compound & symmetry & system & method & remark & log₁₀(N$_{vac}$/N$_{host}$) for a trapped B fraction of 0.5 at T = 100 °C & log₁₀(N$_{vac}$/N$_{host}$) for a trapped B fraction of 0.5 at T = 400 °C & log₁₀(N$_{vac}$/N$_{host}$) for a trapped B fraction of 0.5 at T = 800 °C \\
\hline
vanadium aluminum carbide & P6$_3$/mmc, hexagonal & bound B–vacancy pair, with the vacancy on the C site, & DFT (r2SCAN) & not checked against measurements & -49.8 & -27.5 & -17.1 \\
AlTiN$_2$ & I4$_1$/amd, tetragonal & bound B–vacancy pair, with the vacancy on the N site, & r²SCAN+rVV10 on rescaled r²SCAN geometries & not checked against measurements & -84.4 & -46.7 & -29.2 \\
zirconium disilicide & Cmcm, orthorhombic & bound B–vacancy pair, with the vacancy on the Zr site, & RPBE on rescaled r²SCAN geometries & not checked against measurements & -21.0 & -12.1 & -8.0 \\
cobalt monosilicide & P2$_1$3, cubic & bound B–vacancy pair, with the vacancy on the Si site, & DFT (r2SCAN) & not checked against measurements & -56.4 & -31.8 & -20.5 \\